Simulation summary

r2SCAN-D4//ωB97X-D3(BJ) gives the gas-phase dissociation MgH(NMe2) → Mg(NMe2) + H (remark: not checked against measurements) a bond dissociation energy at 0 K of 2.81 eV. B2GP-PLYP-D3(BJ)//ωB97X-D3(BJ) predicts that the gas-phase dissociation HfH(iPr)3 → Hf(iPr)3 + H (remark: not checked against measurements) has a bond dissociation energy at 0 K of 3.54 eV. r2SCAN-D4//ωB97X-D3(BJ) gives the dissociation of SiH2FCl into SiH2Cl and F in the gas phase (remark: not checked against measurements) a bond dissociation energy at 0 K of 6.42 eV. PBE0-D3(BJ)//ωB97X-D3(BJ) gives the unimolecular gas-phase decomposition of Zn(SiH3) to Zn + SiH3 (remark: not checked against measurements) a bond dissociation energy at 0 K of 0.68 eV. CCSD(T)//ωB97X-D3(BJ) gives the gas-phase dissociation Zn(NHMe)2 → Zn(NHMe) + NHMe (remark: not checked against measurements) a bond dissociation energy at 0 K of 3.46 eV. PBE0-D3(BJ)//ωB97X-D3(BJ) gives the gas-phase dissociation WHF4 → WHF3 + F (remark: not checked against measurements) a bond dissociation energy at 0 K of 4.82 eV. CCSD(T)//ωB97X-D3(BJ) gives the dissociation of GaH2(NH3) into GaH(NH3) and H in the gas phase (remark: not checked against measurements) a bond dissociation energy at 0 K of 1.98 eV. B2GP-PLYP-D3(BJ)//ωB97X-D3(BJ) gives the gas-phase dissociation Mo(O)Me → MoO + CH3 (remark: not checked against measurements) a bond dissociation energy at 0 K of 2.88 eV. CCSD(T)//ωB97X-D3(BJ) gives the gas-phase dissociation HfCpF2 → HfCpF + F (remark: not checked against measurements) a bond dissociation energy at 0 K of 6.77 eV. ωB97M-V//ωB97X-D3(BJ) gives the gas-phase dissociation Ir(C2H4)(CO) → Ir(C2H4) + CO (remark: not checked against measurements) a bond dissociation energy at 0 K of 2.25 eV. CCSD(T)//ωB97X-D3(BJ) gives the gas-phase dissociation SnH(NH2) → SnH + NH2 (remark: not checked against measurements) a bond dissociation energy at 0 K of 3.20 eV. CCSD(T)//ωB97X-D3(BJ) predicts that the gas-phase dissociation SeO → Se + O (remark: not checked against measurements) has a bond dissociation energy at 0 K of 4.29 eV.